DFT results

Formula; Case; Functional; Remark; Calculated centre of gravity of the impurity band in the band gap above the top of the valence band [eV]; Calculated lower edge of the impurity band (IB) in the bandgap relative to E_V [eV]; Calculated maximum energy of the in-gap impurity band (IB), referenced to E_v [eV]; Occupied fraction of the impurity-derived gap states [%]; Bi-projected weight of the in-gap impurity band [%]; Contribution from the neighbours of Bi to the impurity band in the band gap [%]
Ia-3 In2O3 with 9.5×10²⁰ Bi atoms/cm³ occupying 3.12% of the In positions; periodic array of neutral dopants, site beside 6 O, at the undoped r2SCAN lattice, site symmetry -3, no spin-orbit coupling; TASK on r²SCAN geometries; "not checked against measurements; another form is close in energy, and other methods may prefer it"; 1.09; 0.95; 1.12; 100; 25; 61